Computed values

DFT-r2SCAN run on orthorhombic SrPtZn [Pnma, orthorhombic] finished: √⟨v_F²⟩ = 6.84 10⁵ m/s, a-axis plasma energy ħω_p = 3.76 eV, ωp,b = 4.58 eV, plasma frequency along the c axis = 3.97 eV
phonons alone in r2SCAN, at 300 K run on NaCl-type yttrium monosulfide, spin-orbit: if heavy finished: intrinsic (phonon-limited) resistivity ρe-ph at T = 300 K (r²SCAN plus SOC correction, if any) = 23.49 μΩ cm, electron λ_mfp (300 K, r2SCAN, any SOC correction applied) = 4.3 nm